Calculated properties

Compound, Symmetry, System, Method, Remark, Result
amorphous InGaZnO4, -, "Ga atom (neighbours O at 1.89, 1.89, 1.92 and 2.01 Å; H at 1.75 Å; nearest metal Ga at 2.95 Å; 1.75 Å from the defect) at interstitial H (charge -1; as H on metal; nearest metals Ga at 1.8 Å, In at 2.0 Å, Zn at 2.3 Å, Ga at 2.9 Å and In at 3.2 Å)", r2SCAN, such values missed their lab check; a learned potential made the glass; usually not the lowest form at this charge; includes a lasting rearrangement of the glass, quadrupole coupling C_Q of ⁷¹Ga 16.0 MHz; field-gradient asymmetry η 0.21
Pca2_1 ZrO2 (111) slab in vacuum (5 cation layers), -, "top and bottom surfaces each losing 1 O per 46 Å² cell and gaining 2 Cl per O lost, polar direction c", r2SCAN on r2SCAN+rVV10 geometries, not checked against measurements; includes the effect of the field from its faces' net charge; it may have no barrier to the lower form; only metastable, "excess energy per surface area (mean of both faces, relative to the crystal and free HCl and H2O at 0 K) 0.718 J/m²; energy relative to the bulk monoclinic (P21/c) phase and free HCl and H2O at 0 K 255.1 meV per cation; energy change from the bare film (per O replaced by 2 Cl, taking up HCl and giving off H2O, negative if favorable) -1.800 eV"
a-HfO2 slab with 6.7 surface OH per nm², -, "reaction butanal → C4H7O* + H* (as an enolate), simulation cell cross-section 1.19 nm²", r2SCAN+rVV10, one patch of a glass that a learned potential made, Bader charge of the reacting Hf atom at the transition state 2.74 e; Bader charge of the reacting C atom at the transition state -0.17 e; Bader charge of the reacting H atom at the transition state 0.44 e
gaseous SiBr(OMe)3⁺, -, "doublet, cation of: bromotrimethoxysilane", ωB97X-D3(BJ), -, Si-Br distance 2.260 Å; shortest Si-O distance (center to ligand) 1.574 Å; longest Si-O distance (center to ligand) 1.664 Å; smallest Br-Si-O angle 80 degrees; largest Br-Si-O angle 113 degrees; smallest O-Si-O angle 112 degrees
reaction Mo((CH3)3CN)2(N(CH3)2)2(g) + 14 N2H4(g) → Mo(s) + HN(CH3)2(g) + CH3NCH2(g) + 8 HCN(g) + 22 NH3(g), -, -, RPBE//rev-vdW-DF2, "this method missed its lab check, putting depositions too far uphill", electronic reaction energy -10.05 eV; reaction free energy with each gas at 1 bar (200 °C) -24.05 eV; reaction free energy with each gas at 1 bar (300 °C) -26.63 eV; reaction free energy with each gas at 1 bar (400 °C) -29.22 eV
a stack of nitrided GeO2 on Ge(001), -, interface 2, TASK, one small model of the interface; the same calculation in HSE06 missed its lab check, valence band offset (VBM of Ge less that of amorphous GeO2) 2.94 eV; conduction band offset (CBM of amorphous GeO2 less that of Ge) 1.56 eV
free-standing slab model of the anatase (I41/amd) TiO2 (112) surface containing 2 cation layers, -, uncovered surfaces, HSE06 on r2SCAN+rVV10 geometries, not checked against measurements; these methods wrongly put other TiO2 phases below rutile, energy of the crystal that it was cut from relative to the bulk rutile (P42/mnm) phase -91.7 meV per cation
gaseous [Y(NEt2)3]2, -, -, PBE0-D3(BJ), -, dipole moment 0.80 D; HOMO energy -5.30 eV; calculated HOMO-LUMO gap 4.98 eV; zero-point energy 2174.5 kJ/mol; standard entropy at 298 K 1117 J/(mol K); harmonic wavenumber of the strongest infrared band 2948 cm-1
Zr on W's site beside O on Se's site in free-standing monolayer 2H-WSe2, -, -, rev-vdW-DF2, not checked against measurements, binding energy (positive if they attract) (between neutral defects) 0.50 eV
TiAlN2, "I4_1/amd, tetragonal", "interstitial Cu, alloy with ordered site occupancies", optB86b-vdW on r2SCAN geometries, not checked against measurements, solution energy (against bulk Cu) 7.58 eV
a-In–Ga–Zn–O with cation ratio In:Ga:Zn = 1:1:4, -, "Ga atom (with a share of the trapped electrons; neighbours O at 1.84, 1.96 and 2.08 Å; nearest metal Zn at 2.41 Å; 2.56 Å from the defect) at interstitial H (charge -1; as a hydroxyl; nearest metals Zn at 2.2 Å, Zn at 2.4 Å, Zn at 2.4 Å, Ga at 2.6 Å and In at 2.9 Å)", HSE06 ΔSCF on r2SCAN geometries, "not checked against measurements; a learned potential made the glass; it may ionize in a larger cell; metals trap two of the electrons, and in HSE06 such forms are almost never as stable as charge +1; without the cell's charged background, about 0.2 eV higher per unit of positive charge", core-level Ga 2p binding-energy shift (relative to its element's mean in the defect-free film) -0.62 eV
an adlayer of CHC on Ru(0001), -, 1.02 nm² cell, optB88-vdW//rev-vdW-DF2, -, "mean formation energy per adsorbate (7.9 per nm², against CH4(g) and H2(g)) 2.72 eV"
gas-phase reaction Ga(dmamp) → Ga + dmamp, -, dmamp: 1-dimethylamino-2-methyl-2-propoxo, a collision-limit estimate on CCSD(T)//PBE0-D3(BJ), not checked against measurements; the program warned about an electronic state, log10 of an upper bound on the high-pressure rate constant in s⁻¹ (200 °C) -31.7; log10 of an upper bound on the high-pressure rate constant in s⁻¹ (300 °C) -23.1; log10 of an upper bound on the high-pressure rate constant in s⁻¹ (400 °C) -17.1
atomic Al adsorbed on Al/Ni-terminated NiAl(110) precovered with 12.8 Al per nm², -, 0.94 nm² cell, r2SCAN+rVV10//rev-vdW-DF2, the same calculation in rev-vdW-DF2 missed its lab check on clean surfaces, formation energy (against Al(s)) 0.19 eV; change in adsorption energy from the clean surface (positive if weaker) -0.08 eV
"near-interfacial V_O in an amorphous Al2O3/InGa3Zn2O8 bilayer, both layers amorphous", -, "4.9 Å into the amorphous InGa3Zn2O8 from interface 1, total charge +1, reaction: H in the O vacancy → the vacancy + H on a nearby anion", HISS + transition-state theory with a kT/h prefactor, one path at one site in one model; not checked against measurements, log10 of the zero-point-corrected forward rate per second (at 125 °C) 1.0; log10 of the zero-point-corrected forward rate per second (at 400 °C) 6.1; log10 of the zero-point-corrected reverse rate per second (at 125 °C) 8.3; log10 of the zero-point-corrected reverse rate per second (at 400 °C) 10.4
"germanium (100) surface, initially bare with p(2×2) buckled dimers, with 12.5 × 10¹⁴ F atoms/cm² adsorbed", -, 1.28 nm^2 surface supercell, HSE06//r2SCAN+rVV10, "a rebuilt layer, which a real surface needn't reach; r2SCAN+rVV10 missed its lab check on level shifts", shift of the vacuum level from the unmodified surface (against the potential deep in the slab) 2.71 eV